Computed values

At the PBEsol+DMFT level, HfMnIr<sub>2</sub> intermetallic (space group No. 225) shows a largest persistent d-electron local moment in the paramagnet of 4.017 Bohr magnetons and a largest instantaneous d-shell magnetic moment of 4.109 Bohr magnetons.